Computed values

With MACE-MPA-0 (machine-learned potential), we obtain for tetragonal Al₃NiCoRu (P4mm, tetragonal) (+1% biaxial strain parallel to (110)) a wavenumber of the lowest-lying optical phonon at the Brillouin zone centre (negative if imaginary) of 115.7 cm-1.